Calculations on a sheet of Hf2V2S3Se5 with PBEsol yield a density of states N(E) averaged over approximately E_F ± 0.4 eV of 0.421 states/eV per atom, a near-E_F spin polarization of 31.39 % and a maximum site-projected spin moment of 0.953 μ_B.
Calculations on the point defect N_C (next to 1 V) in trigonal InVC₂ (No. 156) (25% N) with LAK yield a density of states N(E) averaged over approximately E_F ± 0.4 eV of 0.333 states/eV per atom, a near-E_F spin polarization of 59.68 %, a net spin magnetic moment per cell of 1.193 μ_B and a maximum site-projected spin moment of 0.861 μ_B.
Calculations on the point defect Cr_Mo (site 2 of 2) in tetragonal Mo₃Fe₃Al₂C₂ (No. 115) (8.33% Cr) with PBE yield a density of states N(E) averaged over approximately E_F ± 0.4 eV of 0.846 states/eV per atom, a near-E_F spin polarization of -22.45 %, a net spin magnetic moment per cell of 20.52 μ_B and a maximum site-projected spin moment of 1.706 μ_B.
Calculations on Pb substituting for In (site 3 of 3) in La2CoIn8 (P4/mmm) (12.5% Pb) with LDA yield a density of states N(E) averaged over approximately E_F ± 0.4 eV of 0.509 states/eV per atom.
With r2SCAN, we obtain for the point defect B_C in cubic Mn₃AlC (No. 221) (12.5% B) a density of states N(E) averaged over approximately E_F ± 0.4 eV of 0.704 states/eV per atom, a near-E_F spin polarization of -35.39 %, a net spin magnetic moment per cell of 51.77 μ_B and a maximum site-projected spin moment of 2.377 μ_B.
Calculations on the neutral point defect V_C (site 1 of 3) in orthorhombic ordered Si₁.₅Ge₀.₅C (No. 25) (24-atom cell) with WC yield a density of states N(E) averaged over approximately E_F ± 0.4 eV of 0.177 states/eV per atom.
Calculations on C substituting for N (site 3 of 3) in Hf4TiN5 (R-3m) (20% C) with PBE yield a density of states N(E) averaged over approximately E_F ± 0.4 eV of 0.309 states/eV per atom.
Calculations on the point defect Sn_Si in orthorhombic platinum silicide (No. 62) (25% Sn) with r2SCAN+rVV10 yield a density of states N(E) averaged over approximately E_F ± 0.4 eV of 0.249 states/eV per atom.